Computed values

Task: estimate the r2SCAN meta-GGA result for an O atom (bonded to 1 Ga and 2 Zn; 1.50 Å from the defect) at interstitial H (charge -1; as a hydroxyl; nearest metals Zn at 2.5 Å, Zn at 2.5 Å, Zn at 2.6 Å, Zn at 2.6 Å and Zn at 2.9 Å) in amorphous gallium-zinc oxide (1:5 Ga:Zn) (remark: such values missed their lab check; a learned potential made the glass; it may ionize in a larger cell; metals trap two of the electrons, and in HSE06 such forms are almost never as stable as charge +1; includes a lasting rearrangement of the glass).
Answer: C_Q(¹⁷O) 2.51 MHz and quadrupolar asymmetry 0.31

Task: estimate the LAK on r2SCAN geometries result for an O atom (bonded to 3 Ga; 2.85 Å from the defect) at an O vacancy (charge 0; the missing O was bonded to 2 Ga and 1 Zn; nearest metals Ga at 1.4 Å, Ga at 1.7 Å, Zn at 2.3 Å, Ga at 3.1 Å and Ga at 3.1 Å) in amorphous Ga-Zn oxide (Ga:Zn = 2:1) (remark: such values missed their lab check; a learned potential made the glass).
Answer: C_Q(¹⁷O) 5.76 MHz

Q: What does LAK on r2SCAN geometries give for an O atom (bonded to 1 Ga and 3 Zn; 2.98 Å from the defect) at an O vacancy (charge +2; the missing O was bonded to 1 In and 3 Zn; nearest metals Zn at 1.8 Å, Zn at 2.0 Å, Zn at 2.2 Å, In at 2.4 Å and Ga at 3.5 Å) in amorphous In-Ga-Zn-O (In:Ga:Zn = 1:1:4) (remark: such values missed their lab check; a learned potential made the glass)?
A: The C_Q(¹⁷O) is -2.06 MHz.

Task: estimate the LAK on r2SCAN geometries result for an O atom (bonded to 2 In and 1 Zn at 2.03 to 2.11 Å) in amorphous indium-zinc oxide (2:1 In:Zn) (defect-free, quenched sample 3) (remark: such values missed their lab check; a learned potential made the glass).
Answer: C_Q(¹⁷O) 4.92 MHz

Q: What does LAK on r2SCAN geometries give for an O atom (neighbours Ga at 1.86 Å (which has 3 O), Ga at 1.87 Å (4 O), Ga at 2.18 Å (4 O); 2.77 Å from the defect) at an O vacancy with one H 2.4 Å away (charge -1; as H on metal; the missing O was bonded to 2 Ga and 1 Zn; the metals nearest to the vacant site are Ga at 1.5 Å, Zn at 1.7 Å, Ga at 2.1 Å, Ga at 2.6 Å and Ga at 2.9 Å) in amorphous gallium-zinc oxide (5:1 Ga:Zn) (remark: such values missed their lab check; a learned potential made the glass; metals trap two of the electrons)?
A: The C_Q(¹⁷O) is 5.13 MHz and the quadrupolar asymmetry is 0.81.

Task: estimate the HSE06 on r2SCAN geometries result for an O atom (bonded to 3 In and 1 Zn; 2.47 Å from the defect) at two interstitial H from a split H2 (charge 0; as one H on metal and a hydroxyl; the metals nearest to either H are Zn at 1.7 Å, Zn at 1.8 Å, In at 2.7 Å, Zn at 2.7 Å and Zn at 2.7 Å) in amorphous In-Ga-Zn-O (In:Ga:Zn = 5:1:6) (remark: such values missed their lab check; a learned potential made the glass).
Answer: C_Q(¹⁷O) 3.44 MHz

Q: What does r2SCAN meta-GGA give for an O atom (bonded to 2 In and 2 Zn; 2.59 Å from the defect) at interstitial H (charge +1; as a hydroxyl; nearest metals Zn at 2.3 Å, In at 2.7 Å, Zn at 2.8 Å, In at 2.9 Å and Zn at 3.0 Å) in amorphous indium-zinc oxide (1:2 In:Zn) (remark: such values missed their lab check; a learned potential made the glass; includes a lasting rearrangement of the glass)?
A: The C_Q(¹⁷O) is -1.40 MHz and the quadrupolar asymmetry is 0.50.

Task: estimate the LAK on r2SCAN geometries result for an O atom (bonded to 1 In and 4 Zn at 1.93 to 2.33 Å) in amorphous indium-zinc oxide (1:5 In:Zn) (defect-free, quenched sample 3) (remark: such values missed their lab check; a learned potential made the glass).
Answer: C_Q(¹⁷O) -1.57 MHz